{"formula": "orthorhombic Ga3PAs2", "sg": "C222_1", "case": "(110) face, 10.6 Å thick", "xc": "hybrid DFT (HSE06)", "VBM depth below vacuum [eV]": 5.28}
{"formula": "monoclinic ordered Hf0.25Zr0.75S1.5Se0.5", "sg": "P2/m", "case": "Ta-for-Zr substitution (Ta_Zr) (site 3 of 3), 1/6 substitution", "xc": "DFT (PBEsol)", "remark": "doubtful: the moment doesn't fit the electron count, so bands are partly filled on this k-mesh", "net spin magnetic moment per cell [μ_B]": 0.536, "maximum atom-resolved spin moment [μ_B]": 0.319}
{"formula": "tetragonal Ta4AlSi", "sg": "I422", "case": "(100) face, 6.2 Å thick", "xc": "DFT (r2SCAN)", "D(E) averaged from about 0.2 eV below to about 0.2 eV above EF [states/eV per atom]": 1.104}
{"formula": "hexagonal Ca3WN3", "sg": "P6_3/m", "case": "C-for-N substitution (C_N), 1/12 substitution", "xc": "r2SCAN+rVV10", "remark": "doubtful: it includes the strain energy of another functional's geometry", "energy of substitution [eV]": 2.03}
{"formula": "BaHfSe3", "sg": "Cmcm", "case": "(010) surface, 10.7 Å film", "xc": "HLE16", "VBM depth below vacuum [eV]": 5.47}
{"formula": "Ti3Ga", "case": "(111) film, about 9 Å thick, with Al for the outermost Ga", "xc": "DFT (PBEsol)", "electron work function [eV]": 4.53}
{"formula": "tetragonal PdNiCu4", "sg": "P4/mmm", "case": "(101) face, 10.2 Å thick", "xc": "DFT (PBEsol)", "D(E) averaged from about 0.2 eV below to about 0.2 eV above EF [states/eV per atom]": 0.615}
{"formula": "tetragonal CaPd2Zn2", "sg": "P4/mbm", "case": "In-for-Pd substitution (In_Pd), 1/12 substitution", "xc": "PET-OMat-S (machine-learned potential)", "energy of substitution [eV]": 1.42}
{"formula": "trigonal TaNbC", "sg": "P3m1", "case": "neutral C vacancy (V_C), supercell size: 27 atoms, reference: pure elements", "xc": "DFT (PBEsol)", "E_form [eV]": 3.02}
{"formula": "tetragonal BaAgGa3", "sg": "I4mm", "case": "(100) face, 4.5 Å thick", "xc": "DFT (PBEsol)", "electron work function [eV]": 3.58}
{"formula": "tetragonal Hf2Pt2AlSb", "sg": "I-42d", "xc": "MACE-MPA-0+D3(BJ) (machine-learned potential)", "remark": "without LO-TO splitting", "highest Γ-point phonon frequency [cm^-1]": 289}
{"formula": "ScFeSi", "case": "(100) thin film, approximately 10 Å thick, indexed in the unit cell of the ordered structure", "xc": "SOGGA", "D(E) averaged from about 0.2 eV below to about 0.2 eV above EF [states/eV per atom]": 0.796, "spin polarization ratio near the Fermi energy [%]": -40.87, "maximum atom-resolved spin moment [μ_B]": 1.592}